Computed values

monoclinic TlNi$_3$O$_6$ (C2/m) / r2SCAN+U shifted to the HSE06 gap / static index of refraction (electronic only) 2.71 / clamped-ion dielectric permittivity ε(∞) 7.35 / refractive index at a wavelength of 589 nm 3.60 / long-wavelength birefringence 0.333 / optical birefringence at 589 nm 0.740 / photon energy hν at the 1 per micron onset of direct absorption 1.95 eV
monoclinic K$_2$NdPmS$_4$ (P2/m) / r2SCAN+rVV10 shifted to the HSE06 gap / static index of refraction (electronic only) 2.17 / clamped-ion dielectric permittivity ε(∞) 4.73 / refractive index at a wavelength of 589 nm 2.29 / long-wavelength birefringence 0.118 / optical birefringence at 589 nm 0.150 / Abbe value 14
orthorhombic Mg$_2$GeO$_4$ (Fddd) / r2SCAN shifted to the HSE06 gap / static index of refraction (electronic only) 1.73 / clamped-ion dielectric permittivity ε(∞) 2.98 / refractive index at a wavelength of 589 nm 1.75 / long-wavelength birefringence 0.071 / optical birefringence at 589 nm 0.075 / Abbe value 49; vs experimental value: Mg2GeO4 (spinel, Fd-3m): refractive index 1.768 (at 589 nm)
InTaF6 (P1) / r2SCAN shifted to the HSE06 gap / static index of refraction (electronic only) 1.68 / clamped-ion dielectric permittivity ε(∞) 2.82 / refractive index at a wavelength of 589 nm 1.71 / long-wavelength birefringence 0.027 / optical birefringence at 589 nm 0.031 / Abbe value 30
o'-P$_2$O$_5$ / r2SCAN+rVV10 shifted to the HSE06 gap / static index of refraction (electronic only) 1.63 / clamped-ion dielectric permittivity ε(∞) 2.65 / refractive index at a wavelength of 589 nm 1.64 / long-wavelength birefringence 0.052 / optical birefringence at 589 nm 0.054 / Abbe value 84; vs experimental value: refractive index 1.545 (orthorhombic, form of density 3.0 g/cm3); P2O5 (tetragonal): size of the birefringence 0.025
orthorhombic ScVO$_2$Cl$_2$ (Pmm2) / r2SCAN+U+rVV10 shifted to the HSE06 gap / static index of refraction (electronic only) 1.90 / clamped-ion dielectric permittivity ε(∞) 3.60 / refractive index at a wavelength of 589 nm 1.94 / long-wavelength birefringence 0.095 / optical birefringence at 589 nm 0.107 / Abbe value 29
monoclinic LiAmW$_2$O$_8$ (P2/c) / r2SCAN shifted to the HSE06 gap / static index of refraction (electronic only) 2.04 / clamped-ion dielectric permittivity ε(∞) 4.16 / refractive index at a wavelength of 589 nm 2.09 / long-wavelength birefringence 0.117 / optical birefringence at 589 nm 0.136 / Abbe value 21
monoclinic KHgAuS$_2$ (P2/c) / r2SCAN+rVV10 shifted to the HSE06 gap / static index of refraction (electronic only) 2.39 / clamped-ion dielectric permittivity ε(∞) 5.71 / refractive index at a wavelength of 589 nm 2.56 / long-wavelength birefringence 0.082 / optical birefringence at 589 nm 0.123 / photon energy hν at the 1 per micron onset of direct absorption 2.93 eV